First-principles data

[DFT-r2SCAN] Al3In3N4P2 [P3m1], at 3 GPa: lattice constant a = 3.491 Å, lattice constant c = 17.73 Å, density = 4.822 g/cm³, mean distance to the nearest neighbour = 2.098 Å, shortest distance from P to its first shell of neighbours = 2.248 Å, longest distance from P to its first shell of neighbours = 2.406 Å